DFT results

CH4 adsorbed on the Co (0001) facet
functional: RPBE//rev-vdW-DF2
remark: the same calculation in rev-vdW-DF2 missed its lab check
adsorption energy (negative values indicate binding): 0.06 eV

organosilicate glass (SiCOH) with CH2 as a quarter of its bridges (modelled as Si32C16O48H32), one NO molecule
functional: r2SCAN on r2SCAN+rVV10 geometries
remark: not checked against measurements; the glass is a bond-switching model; the search can miss sites where the gas takes an electron or reacts
overall permeation barrier along the optimal minimum-energy path (MEP) through the glass, referenced to the isolated gas species (5-cell median): 0.56 eV

AsH3 on Si(100)(2×1) with a single OH and a single H on each dimer, the OH groups aligned on one side of the row, molecular adsorption, coverage 0.85 nm⁻²
functional: rev-vdW-DF2//r2SCAN+rVV10
remark: not checked against measurements
E_ads (negative for stable adsorption): -0.27 eV

reaction HNiPr2(g) → CH3CHNHCH(CH3)2(g) + CH3(g), parent molecule: diisopropylamine
functional: ωB97M-V//ωB97X-D3(BJ)
remark: not checked against measurements
BDE(0 K): 3.40 eV

zinc-blende GeSi in F-43m, Mg on Si's site, ordered model, charge -2
functional: PBEsol
direction-independent on-site spring constant k of magnesium: 8.1 eV/Å²

non-crystalline In–Ga–Zn oxide with [In]:[Ga]:[Zn] = 1:3:2, Ga atom (bonded to 4 O; 3.55 Å from the defect) at interstitial H (charge -1; as H on metal; nearest metals Zn at 1.9 Å, In at 1.9 Å, Ga at 2.6 Å, In at 2.8 Å and Zn at 2.8 Å)
functional: r2SCAN
remark: not checked against measurements; a learned potential made the glass; usually not the lowest form at this charge; includes a lasting rearrangement of the glass; without the cell's charged background, about 0.2 eV higher per unit of positive charge; with the core hole its sign may differ
initial-state ΔBE(Ga 1s) vs. the Ga mean in the defect-free film: 0.35 eV
Ga 1s binding energy shift in the initial-state approximation, relative to the same atom without the defect: -0.07 eV

gas-phase ion-pair formation e⁻ + SnH(OMe)2 → Sn(OMe)2⁺ (rearranged) + H⁻ + e⁻
functional: r2SCAN-D4//ωB97X-D3(BJ)
remark: not checked against measurements
thermodynamic threshold energy at 0 K: 8.61 eV

aqueous-phase oxidation of SiH2(OH)-SnH3 (a model cluster for SiGeSn) with H2O2 at the Si-Sn bond, reactants plus 3 explicit H2O, etchant conc. 1 M, multistep oxidative route
functional: r2SCAN-D4/SMD//B3LYP-D4
remark: this method missed its lab check
ΔG of the reactant complex vs. separated reactants (25 °C): 17.8 kJ mol⁻¹
Gibbs free energy of the first transition state (Si–O formation, Si–Sn cleavage and H transfer) relative to the separated reactants at 25 °C: 45.0 kJ mol⁻¹
Gibbs free energy of the intermediate (bond cleaved, new group on the central atom) relative to the separated reactants at 25 °C: 37.1 kJ mol⁻¹
Gibbs energy of the second transition state relative to the separated reactants (Sn-O forms, O-O breaks and H transfer, 25 °C): 49.0 kJ/mol
Gibbs free energy of the product complex relative to the separated reactants at 25 °C: -440.4 kJ mol⁻¹